Computed values

At the r2SCAN+rVV10 level, BiSbTe2 (P3m1, trigonal) shows a volume of 33.6 A^3/atom.
At the r2SCAN+D3(BJ) level, ZrGeTe4 (Cmc2_1, orthorhombic) (shear strain of +1.5% between the [100] and [001] directions) shows a strain energy of 0.462 meV atom⁻¹ and a τ_shear of 0.332 GPa.
According to GGA-PBE, Sn2ZnCuO6 (R3, rhombohedral) (at 4 GPa) has a net magnetic moment μ of 0.10 μ_B/atom.
According to GGA-PBEsol, Cd3PSb (Cmme, orthorhombic) has a computed energy band gap of 0.00 eV.
According to r2SCAN meta-GGA, orthorhombic perovskite TiCaO3 (remark: doubtful) has a directional harmonic mean hole mass ⟨1/m_h*⟩⁻¹ of 1.125 m_e.
At the r2SCAN meta-GGA level, ordered GeSe0.5Te0.5 (Cm, monoclinic) (shear strain of +3.6% between the [100] and [010] directions) (remark: doubtful: a label or description may not fit the structure that was computed) shows a computed energy band gap of 0.50 eV.
At the optB88-vdW level, ordered WS0.75Se1.25 (P3m1, trigonal) (+1% equibiaxial strain in (0001)) shows a computed direct band gap of 1.054 eV.
At the GGA-PBE level, Ta2W2Ge3Si5 (Pm, monoclinic) (remark: doubtful: it includes the strain energy of another functional's geometry) shows a formation enthalpy of -0.20 eV atom⁻¹.